Compound; Case; Functional; Remark; Surface-normal component of the infrared intensity per cell [km/mol]
hydroxylated α-cristobalite SiO2(101) (single silanols, 4.9 OH/nm²); "band of the twist of CH2 bonded to C and O (mixed with the rock of CH3 bonded to C; one mode per cell) at the reacting site after the step O-H* + SiMe3(OEt) → O-SiMe2(OEt)* + CH4, simulation cell of 1.6 nm²"; r2SCAN+rVV10; "not checked against measurements; the product may have lower forms"; 0.0